First-principles data

When Y₃Mg₂Au₃ (space group P6₃/mcm) is calculated with r²SCAN, the highest nuclear quadrupole resonance frequency of gold is 60.2 MHz. We ran r²SCAN on HfRu2IrB (space group P4/mmm) and found that its highest nuclear quadrupole resonance frequency of ruthenium is 13.9 MHz, its V_zz(Ir) is -16.3 ×10²¹ V/m², its electric field gradient asymmetry η at the iridium nucleus is 0.00, its magnitude of C_Q(Ir) is 321 MHz and its highest nuclear quadrupole resonance frequency of iridium is 160 MHz. We ran r²SCAN on MgPt₁₂B₄ (space group Im3̄) and found that its highest nuclear quadrupole resonance frequency of boron is 0.032 MHz. When La₅InAl₂ (space group I4/mcm) is calculated with r²SCAN, the highest nuclear quadrupole resonance frequency of aluminum is 0.386 MHz.